[r2SCAN] InGeTe3 (space group P-31m, no. 162) (remark: without LO-TO splitting): top optical phonon = 282 cm-1